First-principles data

- α-cristobalite SiO2(101) with 2.4 OSiMe3 and 2.4 OH per nm², those unreacted O-H bonds that were held in place (2 per cell) around the step O-H* + HfCl4 → O-HfCl3* + HCl, 1.6 nm² cell: finite-field PBEsol (remark: not checked against measurements; one of several forms of this termination; each bond is taken as a local mode) total IR intensity of their stretching modes before the reaction step (electric field normal to the surface) 22 km/mol